wurtzite Al0.75Sc0.25N with Y on 16.7% of the cation sites, (0001) film at -2% biaxial strain, one quasi-random Al28Sc12Y8N48 cell, uniform polarization reversal through the layered hexagonal structure by r2SCAN meta-GGA → P_s along c (ΔP/2) 113.3 μC/cm2
wurtzite ZnO doped with 50% Mg on the cation sites, uniform switching path through layered-hexagonal, (0001) film, ε_biax = +2%, one quasirandom Zn24Mg24O48 cell by DFT-LDA → P_s along c (ΔP/2) 71.9 μC/cm2